Calculated properties

formula & space group & system & method & remark & result & experiment \\
\hline
monoclinic SnSiO$_{4}$ & Pc & B$_{\mathrm{Si}}$ defect, 1 out of 4 & RPBE & - & total spin magnetic moment of the cell 1 Bohr magnetons; maximum site-projected spin moment 0.532 Bohr magnetons & - \\
rhombohedral CdCl$_{2}$ & R-3m & freestanding sheet, layer count 2 & r²SCAN+D3(BJ) & - & average nearest-neighbor distance 2.643 angstrom; thickness between the outermost atoms 8.780 angstrom; average interlayer spacing 5.882 angstrom & - \\
tetragonal MnFePtNi(110) slab & P4mm & film 7.6 angstroms in thickness & DFT-r2SCAN & - & magnetic moment 2.06 Bohr magnetons per atom & - \\
trigonal GeSi$_{2}$C$_{2}$Sn & P3m1 & - & PBE+D3(BJ) & - & D(E) averaged from about 0.2 eV below to about 0.2 eV above E$_{F}$ 0.119 states/eV per atom & - \\
Zr3Si3N8 & R3 & - & DFT-PBEsol & - & orientationally averaged effective hole mass (harmonic average) 1.494 m0 & - \\
rhombohedral InGaO$_{3}$ & R3c & - & DFT-r2SCAN & - & incompressibility 186 GPa & - \\
AlN(10-10) slab & - & film 13.5 angstroms in thickness & MACE-MPA-0+D3(BJ) (machine-learned potential) & - & surface energy 2.49 J/m^2 & - \\
rhombohedral In$_{5}$As$_{3}$Sb$_{2}$(11-20) slab & R3m & film 8.9 angstroms in thickness & PBE+D3(BJ) & - & ionization energy 4.73 eV & - \\
orthorhombic Pt$_{6}$Li$_{6}$Zn$_{2}$SnGe & Fmm2 & - & DFT (LDA) & - & average distance between Ge and its 12 nearest neighbours 2.660 angstrom & - \\
trigonal HgZnSe$_{2}$(11-20) slab & P3m1 & film 8.3 angstroms in thickness & DFT-PBE & - & computed E$_{g}$ (direct) 1.283 eV & - \\
tetragonal WV$_{2}$MoO$_{10}$ & P-4 & freestanding sheet, layer count 2 & DFT-PBE & - & magnetic moment 0.14 Bohr magnetons per atom & - \\
monoclinic TaNbC$_{2}$(010) slab & C2/m & film 4.7 angstroms in thickness & DFT-PBE & - & surface energy 3.29 J/m^2 & - \\
rhombohedral LiCl & R-3m & Pb$_{\mathrm{Li}}$ defect, biaxial ε$_{∥}$ = +1% on (111), doping level 1/16 & DFT-PBEsol & - & computed widest band gap in the vicinity of the Fermi level 3.815 eV; computed E$_{LUMO}$ − E$_{HOMO}$ 0.000 eV & undoped LiCl (rock salt, Fm-3m): band gap = 9.4 eV (mostly low-temperature values) \\
tetragonal Cu$_{4}$TiS$_{4}$(001) slab & I-42m & film 20.9 angstroms in thickness & DFT-PBEsol & - & average nearest-neighbor distance 2.286 angstrom; vertical distance between the film's topmost and bottommost nuclei 18.51 angstrom; min. internuclear distance 2.265 angstrom & - \\
rhombohedral B$_{2}$CTe & R3m & freestanding sheet, layer count 2 & rVV10 & - & cleaving energy 0.69 J/m^2 & - \\
orthorhombic Ga$_{3}$NAs$_{2}$(100) slab & Imm2 & film 7.6 angstroms in thickness & DFT-PBE & - & electron affinity 4.03 eV & - \\
cubic LiCaH$_{3}$ & Pm-3m & - & DFT-PBEsol & - & length of lattice vector a 3.574 angstrom; density ρ 1.820 g/cm3; average nearest-neighbor distance 1.935 angstrom; average distance between Ca and its 12 nearest neighbours 2.527 angstrom & - \\
orthorhombic In$_{6}$P$_{5}$As & C222 & neutral V$_{\mathrm{P}}$ defect (site 1 of 3), 24-atom supercell, referenced to the pure elements & DFT-PBEsol & - & E$_{form}$ 2.37 eV & - \\
tetragonal B$_{8}$AsP$_{3}$Sb$_{4}$ & I-4m2 & - & MACE-MPA-0 (machine-learned potential) & - & V/N 15.2 Å³ per atom & - \\
fcc Y & Fm-3m & - & PET-MAD-S 1.6 (machine-learned potential) & - & incompressibility 35 GPa & Y (hexagonal, P63/mmc): bulk modulus = 41.2 GPa \\
rhombohedral Cd$_{2}$PCl & R3m & - & DFT-r2SCAN & - & V/N 28.0 Å³ per atom & - \\
MgSiO3 & C2/m & - & SevenNet-l3i5 (machine-learned potential) & - & lowest ω$_{opt}$(Γ) (< 0 if imaginary) 142.1 cm⁻¹ & - \\
Cd3CoSe3S & Amm2 & - & DFT-PBE & - & magnetic moment 0.38 Bohr magnetons per atom & - \\
Ga4AlP2As3 & I-4m2 & (100) surface, 7.9 Å film & PET-OMat-S (machine-learned potential) & - & surface energy 0.64 J/m^2 & - \\
tetragonal CsKSn$_{4}$Cl$_{10}$ & I422 & - & DFT-PBEsol & doubtful: it includes the strain energy of another functional's geometry & ΔE$_{f}$ -1.33 eV atom⁻¹ & - \\
SrCdSnH2 & P3m1 & - & PET-OMat-S (machine-learned potential) & - & elastic stiffness coefficient c$_{11}$ 70.55 GPa; elastic stiffness coefficient c$_{12}$ 39.72 GPa; elastic stiffness coefficient c$_{13}$ 17.31 GPa; elastic stiffness coefficient c$_{33}$ -3.84 GPa; elastic stiffness coefficient c$_{44}$ -5.46 GPa & - \\
hexagonal LiScS$_{2}$(11-20) slab & P-6m2 & film 8.7 angstroms in thickness & DFT-PBEsol & - & computed E$_{gap}$ 1.54 eV & - \\
rhombohedral GaAsP$_{2}$Se$_{6}$ & R3 & freestanding sheet, layer count 2 & r²SCAN+rVV10 & - & ionization energy 5.25 eV & - \\
orthorhombic MgCd$_{2}$Te$_{3}$ & Imm2 & - & HSE06@PBE & - & computed E$_{g}$ (direct) 2.015 eV & - \\
orthorhombic HfZr$_{2}$MoB$_{8}$ & Pmmm & neutral V$_{\mathrm{B}}$ defect (site 1 of 2), 24-atom supercell, referenced to the pure elements & DFT-PBEsol & - & E$_{form}$ 1.91 eV & - \\
cotunnite-type BaI$_{2}$(010) slab & - & film 10.9 angstroms in thickness & DFT-r2SCAN & doubtful: it includes the strain energy of another functional's geometry & surface energy 0.15 J/m^2 & - \\
cubic AgCuNiSn & F-43m & - & DFT-r2SCAN & - & D(E) averaged from about 0.2 eV below to about 0.2 eV above E$_{F}$ 0.375 states/eV per atom; average v$_{F}$ 8.859 10⁵ m/s; Voigt–Reuss–Hill shear modulus 30.81 GPa; polycrystalline Young's modulus (Hill) 85.76 GPa; elastic stiffness coefficient c$_{11}$ 143.2 GPa; elastic stiffness coefficient c$_{12}$ 126.2 GPa & - \\